DFT results

Within BEEF-vdW, the (11-20) surface of PtAgCu2 (R-3m) (4.1 Å film) (remark: doubtful: it includes the strain energy of another functional's geometry) is found to have a surface energy per unit area of 1.37 J m⁻².